Computed values

compound	symmetry	theory	remark	K0 [GPa]
HgMg3S3Se	R3m	B3LYP	-	52
As2Ga3InP2	P-4m2	PET-OMAD-S (machine-learned potential)	-	67
FeTa5	Cmmm	MACE-MPA-0 (machine-learned potential)	-	219
Ag2F6GaLi	Fm-3m	SevenNet-0 (machine-learned potential)	-	59
Cs5K3S2Se2	Cm	DFT-PBEsol	-	16
GeMg2Pt2Si3Sr2	C2	PET-MAD-S 1.6 (machine-learned potential)	-	77
Br6PRb	C2/m	DFT-r2SCAN	-	9
KInSe2	P-3m1	vdW-DF3-opt1	-	41
Ca2CN2BrI	Cm	DFT-PBEsol	-	22
NbNi2	Cmcm	DFT-HSE06	doubtful	221
BaSrAg2Ga2	P-3m1	DFT-PBEsol	-	42
C6Ti3WZr2	P4/mmm	DFT-PBEsol	-	269
InAl4N5	Imm2	DFT-PBEsol	-	186
Ag2SeSiTe2	Cmc2_1	PET-MAD-S 1.6 (machine-learned potential)	-	39
Co2PdPtNi8	C2/m	EAM (force field)	-	188
CaLa2Te3	P-3m1	SevenNet-l3i5 (machine-learned potential)	-	38
Al3IrNiZnZr3	P-6	PET-OMat-S (machine-learned potential)	doubtful: it relaxed to a cell whose proportions differ from the given one's by over 8%	127
Al2O6SnZn	R3	DFT-PBEsol	-	198
Ba2Ca2SbTe2Cl	I4/mmm	DFT-PBEsol	-	30
Hf2TiC3	I4/mmm	DFT-r2SCAN	-	251
Al3CaOs2	P4/mmm	SevenNet-0 (machine-learned potential)	-	131
BaSrCu2Si2	P-3m1	DFT-PBEsol	-	60
Cu2ScY	P4/mmm	DFT-HSE06	-	77
Zr8CoNi3	P422	DFT-PBEsol	-	130